Simulation summary

Al5GaAs3I3 (space group Cm); DFT (LDA) (remark: doubtful: it includes the strain energy of another functional's geometry); formation energy referenced to the Cm phases of Ga₂AsI and Al₂AsI: -5.493 meV atom⁻¹